Simulation summary

[DFT (r2SCAN)] La₃CuAl₃Sn₂ (space group P6̄2m): field gradient Vzz (La) = 5.31 ×10²¹ V/m², field gradient's asymmetry (La) = 0.51, quadrupole coupling size (La) = 26.4 MHz, highest NQR line (La) = 5.51 MHz, field gradient Vzz (Cu) = -1.01 ×10²¹ V/m², field gradient's asymmetry (Cu) = 0.00
[DFT (r2SCAN)] Y₈PtSe₄S₃ (space group R3̄m): field gradient Vzz (S) = -1.76 ×10²¹ V/m², field gradient's asymmetry (S) = 0.56, quadrupole coupling size (S) = 2.95 MHz, highest NQR line (S) = 1.55 MHz